Calculated properties

Within harmonic transition-state theory on r²SCAN+rVV10//rev-vdW-DF2, *COOH → *COH + *O over W(110) (remark: the same calculation in rev-vdW-DF2 missed its lab check on barriers) is found to have a base-10 logarithm of the forward reaction rate constant in s⁻¹ at 200 °C of 11.1, a base-10 logarithm of the forward reaction rate constant in s⁻¹ at 300 °C of 11.5, a base-10 logarithm of the forward reaction rate constant in s⁻¹ at 400 °C of 11.7 and a log10 of the reverse rate constant in s⁻¹ at 300 °C, per site at unit coverages of -5.2.

the gas-phase dissociation Si(iPr)F2 → SiF2 + iPr was studied in CCSD(T)//ωB97X-D3(BJ) (remark: not checked against measurements), where its energy required to break the bond at T = 0 K equals 1.47 eV.

the gas-phase ion-pair formation e⁻ + TaCl2(OEt) → TaCl(OEt)⁺ + Cl⁻ + e⁻ was studied in CCSD(T)//ωB97X-D3(BJ) (remark: not checked against measurements; a ground state's spin is unsure), where its E_th (thermochemical, 0 K) equals 8.39 eV.

Within binary-encounter-Bethe (BEB) theory on Hartree-Fock orbitals with an ωB97M-V threshold, gaseous GeCl2Br2 (name: dibromodichlorogermane) (remark: not checked against measurements) is found to have a rate coefficient for ionization by electron impact (Maxwell–Boltzmann distribution, k_BT_e = 2 eV) of 2.6e-16 m³/s, a rate coefficient for ionization by electron impact (Maxwell–Boltzmann distribution, k_BT_e = 3 eV) of 2.7e-15 m³/s, a rate coefficient for ionization by electron impact (Maxwell–Boltzmann distribution, k_BT_e = 5 eV) of 2e-14 m³/s and a rate coefficient for ionization by electron impact (Maxwell–Boltzmann distribution, k_BT_e = 10 eV) of 1.1e-13 m³/s.

the C(CH₂CH₃)CH₂CH₂CH₂CH₂CH ring adsorbed on Mo(110) was studied in r²SCAN+rVV10//rev-vdW-DF2 (remark: the same calculation in rev-vdW-DF2 missed its lab check on binding energies), where its ΔG of adsorption at 200 °C and a pressure of 10 Pa, harmonic adsorbate model equals -0.54 eV, its ΔG of adsorption at 300 °C and a pressure of 10 Pa, harmonic adsorbate model equals -0.25 eV and its ΔG of adsorption at 400 °C and a pressure of 10 Pa, harmonic adsorbate model equals 0.04 eV.

The reaction O-H* + butanal → O-(butanal·H)* on hydroxylated m-ZrO₂(-111) with 4.5 bridging OH/nm² (cell footprint 1.33 nm²) was studied in HSE06-D3(BJ)//r²SCAN+rVV10 (remark: r2SCAN+rVV10 missed its lab check on barriers), where its ΔE_TS (vs. separated reactants) equals -0.68 eV.

gaseous Mn(OH)2 (name: dihydroxomanganese) was studied in ωB97M-V//ωB97X-D3(BJ) (remark: not checked against measurements), where its vertical ionization energy equals 9.95 eV, its adiabatic ionization energy equals 9.26 eV, its EA_v equals 0.72 eV, its adiabatic electron affinity E_ea equals 0.86 eV and its anion vertical electron detachment energy (VEDE) equals 0.99 eV.

Within PBEsol ΔSCF on HSE06 geometries, an O atom (bonded to 3 Zr at 2.05 to 2.17 Å; 2.3 Å from the defect's centre; 0.8 Å into the amorphous ZrO2 from the interface) at interstitial H (charge -1; 0.1 Å into the amorphous Al2O3 from the interface) in a stack of ZrO₂ on Al₂O₃ (both amorphous) (remark: atoms' shifts narrowly missed their lab check; one small model of the interface) is found to have an E_B − ⟨E_B⟩ for O 1s (average taken inside the amorphous ZrO₂ without the defect) of -0.11 eV, an oxygen 1s chemical shift excluding final-state screening, referred to the average photoemission line inside the amorphous ZrO₂ film without the defect of -0.18 eV and a screening contribution to the O 1s binding-energy shift with respect to the average inside the a-ZrO₂ without the defect of 0.07 eV.